We ran r²SCAN+rVV10 on Pd3AgBi (space group #11) and found that its E_f is -0.19 eV per atom.
We ran r²SCANh on KTbZnTe3 (space group Cmcm) and found that its E_f is -1.34 eV per atom.
When Fe2CuGe2 (space group #62) is calculated with DFT-r2SCAN, the E_f is 0.07 eV per atom.
We ran DFT-r2SCAN on Ti6RhGa5 (space group #71) and found that its E_f is -0.57 eV per atom.
When Sc3Au4Ga7 (space group #12) is calculated with DFT-PBEsol, the E_f is -0.55 eV per atom.
We ran PBE0 on La2SiO5 (space group #14) and found that its E_f is -3.49 eV per atom.
When Zr4Cd2O (space group #12) is calculated with DFT-r2SCAN, the E_f is -0.89 eV per atom.
We ran DFT-r2SCAN on LiSc2Pt2 (space group #71) and found that its E_f is -1.04 eV per atom.
We ran r²SCAN+U on infinite-layer BaCuO2 and found that its E_f is -1.85 eV per atom.
When MgNbAg (space group #129) is calculated with DFT-r2SCAN, the E_f is 0.13 eV per atom.
When Cd4GeS6 (space group Cc) is calculated with DFT-r2SCAN, the E_f is -0.70 eV per atom.
We ran DFT-r2SCAN on Ga4SnSb2Se (space group I-4) and found that its E_f is -0.23 eV per atom.